Calculated properties

Formula, Space group, Functional, Average volume per atom [A^3/atom]
Na2ZnGeS4, Pc, r2SCAN+rVV10, 21.9
CsCa(OH)3, P6_3/m, r²SCAN, 13.7